First-principles data

Formula & Space group & Case & Functional & Remark & ⁹¹Zr dipolar hyperfine term T (A∥ = a_iso + 2T) [MHz] \\
\hline
monoclinic zirconium(IV) oxide & P2₁/c, no. 14 & hydrogen–yttrium complex (Hᵢ–Y_Zr), charge -1, spin 1/2, about C1 symmetry, nucleus: Zr with 7 O at 2.14 to 2.26 Å and 1 H at 2.35 Å, with the most spin & PBEsol on HSE06 geometries & hardly checked against measurements for such a metal; this charge is never the stable one; the orbital term is left out, and may be large; the isotropic part lacks core polarization & -8.95 \\
ordered Hf₀.₅Zr₀.₅O₂ & Pc, no. 7 & tantalum–aluminum complex (Ta_Hf–Al_Zr), polar orthorhombic phase, Hf and Zr in alternate (001) planes, charge +1, spin 1/2, about C1 symmetry, nucleus: Zr with 7 O at 2.04 to 2.30 Å, 3.67 Å from the atom with the most spin & DD-PBE0 on HSE06 geometries & hardly checked against measurements for such a metal; a lower, rearranged state exists; the isotropic part lacks core polarization & 0.16 \\
alpha-quartz SiO2 & P3221 & Zr on Si's site next to interstitial F, charge 0, spin 1/2, about C1 symmetry, nucleus: Zr with 4 O at 1.91 to 2.16 Å and 1 F at 2.07 Å, part of the defect, 2.16 Å from the atom with the most spin & DFT-HSE06 & the isotropic part lacks core polarization & -1.17 \\